Calculated properties

Calculations on the band of the rock of CH3 bonded to N (mixed with the antisymmetric N-C stretch of CH3 bonded to N; the 3rd highest in wavenumber of 3 such; 2 modes per cell) at the reacting site after the step Zr-O-H* + Hf(NMe2)4 → Zr-O-Hf(NMe2)3* + HNMe2 (earlier: ZrCl4 binds at O-H and loses Cl as HCl, then H2O replaces the grafted group's Cl with OH, releasing HCl (three times)) on α-cristobalite SiO2(101) surface with 4.9 single silanol groups per nm² (1.6 nm² surface cell) with r²SCAN+rVV10 (remark: not checked against measurements; the product may have lower forms) yield an IR band intensity per simulation cell (electric field along the surface normal) of 7.1 km/mol.